DFT results

KCuTe [P63/mmc], (11-20) surface, 6.6 Å film / r2SCAN+SOC / surface energy 0.37 J/m2